Calculated properties

Q: What does MACE-MPA-0 (machine-learned potential) give for W2P3 (P-6m2)?
A: The mean atomic volume is 15 A^3/atom.

Task: estimate the LDA result for HgI2 (Cmc21) (at 0.5 GPa).
Answer: theoretical band gap 1.9 eV
Measurements on HgI2 (β, Cmc21) at ambient pressure find a band gap of 2.39 eV.

Q: What does SevenNet-l3i5 (machine-learned potential) give for CdLaPt2Al2 (P-3m1)?
A: The mean atomic volume is 20 A^3/atom.

Task: estimate the HSE result for TaMo2SiC4 (P3m1) (remark: without LO-TO splitting).
Answer: ω_max(Γ) 752 cm-1

Q: What does HSE12s give for Sr2RuAlO6 (Fm-3m) (+0.5% biaxial strain in the (001) plane) (remark: not the ground state)?
A: The largest atomic spin magnetic moment is 1.863 μ_B, the strain energy Es is 0.617 meV/atom and the average in-plane normal stress (+ tensile, − compressive) is 1.754 GPa.

Task: estimate the r2SCAN+D3(BJ) result for CaCu2Sn2 (C2/m) (-1% uniaxial strain along [001]).
Answer: density of states within about 0.2 eV of the Fermi energy 0.353 states/eV per atom, strain energy Es 0.699 meV/atom and uniaxial normal stress (compression negative) -1.021 GPa

Q: What does WC give for CsC2N2Br (R-3m)?
A: The softest optical mode frequency at q = 0 (negative if unstable) is -42.50 cm-1.

Q: What does GGA-PBEsol give for YScC (P2/m)?
A: The mean atomic volume is 20 A^3/atom.

Q: What does PET-MAD-S 1.6 (machine-learned potential) give for LiAgIn2S4 (I-4)?
A: The formation energy is -0.9 eV atom⁻¹.

Q: What does r2SCAN+D3(BJ) give for PdNiTe4 (P2/m) (+2.25% shear strain between [001] and [010])?
A: The softest optical mode frequency at q = 0 (negative if unstable) is 71.74 cm-1.

Task: estimate the GGA-PBEsol result for BaGa2Ge2 (I4/mmm) (on the lattice of BaSn2Ge2).
Answer: density of states within about 0.2 eV of the Fermi energy 0.606 states/eV per atom, isotropically averaged Drude plasma energy 4.799 eV, ωp (basal plane) 5.372 eV, unscreened plasma frequency along c 3.369 eV, direction-averaged ρλ 14.50 10⁻¹⁶ Ω m² and resistivity–mean free path product in the basal plane 12.42 10⁻¹⁶ Ω m²

Task: estimate the GGA-PBEsol result for GeBiF5 (C2/c).
Answer: electron effective mass m* 0.55 m₀

Q: What does r2SCAN+D4 give for InGaAlAs3 (Pmm2) (remark: doubtful: it includes the strain energy of another functional's geometry)?
A: The formation energy is -0.5 eV atom⁻¹.

Q: What does GGA-PBEsol give for ordered Ba0.5Ca0.5Te (R3m)?
A: The softest optical mode frequency at q = 0 (negative if unstable) is 77.17 cm-1, the relative permittivity εr (electronic contribution, averaged over directions) is 6.576, the static refractive index n(0) averaged over directions is 2.564 and the optical anisotropy Δn (ne − no) is 0.159.

Task: estimate the r²SCAN result for AgAuSn4Bi6 (P1).
Answer: avg. distance from Au to its 4 NNs 2.781 Å

Task: estimate the r²SCAN result for Pb2SiGe3 (Cm).
Answer: mass density 6.575 g/cm3, average nearest-neighbor distance 2.511 Å, a-axis lattice constant 14.11 Å, lattice constant b 4.276 Å, lattice parameter c 6.111 Å and conventional unit-cell parameter β 115.2 deg